DFT results

According to PBEsol, RhGa2 (Fm-3m) (on the lattice of RhSn2) has a density of states N(E) averaged over approximately EF ± 0.2 eV of 0.667 states/eV per atom, a mean magnitude of the group velocity on the Fermi surface of 6.356 10⁵ m/s, an arithmetic mean of the Voigt and Reuss shear moduli of 18.04 GPa, an E_VRH of 42.06 GPa, an elastic constant C11 of 41.54 GPa and an elastic constant C12 of 10.67 GPa. At the MS-PBEl level, In1 La1 Ni2 (R3̄m) shows a density of states N(E) averaged over approximately EF ± 0.2 eV of 0.732 states/eV per atom and a mean magnitude of the group velocity on the Fermi surface of 4.012 10⁵ m/s. According to revTPSS, O1 Pb3 Si1 (Pm3̄m) has a density of states N(E) averaged over approximately EF ± 0.2 eV of 0.224 states/eV per atom. At the TM level, Cu1 O3 Y1 (Pm3̄m) shows a density of states N(E) averaged over approximately EF ± 0.2 eV of 0.207 states/eV per atom. At the MS2 level, Rh1 Sn1 (Pm3̄m) shows a density of states N(E) averaged over approximately EF ± 0.2 eV of 0.758 states/eV per atom, a mean magnitude of the group velocity on the Fermi surface of 4.796 10⁵ m/s and a ΔE relative to P213 of 144.6 meV/atom. According to PBEsol, W2RuNi2Si4 (P3m1) has a density of states N(E) averaged over approximately EF ± 0.2 eV of 0.427 states/eV per atom, an arithmetic mean of the Voigt and Reuss shear moduli of 70.69 GPa, an E_VRH of 189.4 GPa, an elastic constant C11 of 292.5 GPa, an elastic constant C12 of 155.5 GPa and an elastic constant C13 of 145.4 GPa. According to MS0, B1 Ga1 Zr2 (R3̄m) (+1% biaxial strain parallel to (112̄0)) has a density of states N(E) averaged over approximately EF ± 0.2 eV of 0.467 states/eV per atom and a mean magnitude of the group velocity on the Fermi surface of 4.686 10⁵ m/s. According to WC, indium bismuthide (P6̄m2) ([0001] axis strained uniaxially by +2%) (remark: doubtful: the k-mesh, or the interpolation on it, may be too coarse) has a density of states N(E) averaged over approximately EF ± 0.2 eV of 0.541 states/eV per atom.